Within HSE, SnSi7 (space group P3m1, No. 156) (remark: doubtful) is found to have a calculated energy gap of 0.27 eV.
Pt2Fe5Pd (space group I4/mmm) was studied in TPSS, where its calculated energy gap equals 0.00 eV.
NaSnSb (space group R3m, No. 160) was studied in HSE, where its calculated energy gap equals 0.22 eV.
Within HSE, Nb4Pt (space group R-3m) is found to have a calculated energy gap of 0.00 eV.
Within HSE, Ba3Mn2S6 (space group I4/mmm, No. 139) is found to have a calculated energy gap of 0.00 eV.
stannite-type Cu2HgGeTe4 was studied in PBE0, where its calculated energy gap equals 1.01 eV.
Pb5Ge2S5Se2 (space group R3m) (on the lattice of Pb5Sn2S5Se2) was studied in LC-ωPBE+SOC, where its calculated energy gap equals 4.37 eV.
GaAl6N3As4 (space group C2/m, No. 12) was studied in GGA-PBEsol, where its calculated energy gap equals 0.00 eV.